Calculated properties

| Formula | Space group | Method | Remark | Energy of mixing from Na3LiBr4 and Na3LiCl4 in the P-43m structure [meV/atom] |
|---|---|---|---|---|
| ordered Na₀.₇₅Li₀.₂₅Br₀.₂₅Cl₀.₇₅ | R3m, rhombohedral | AM05 | doubtful: it includes the strain energy of another functional's geometry | 2.426 |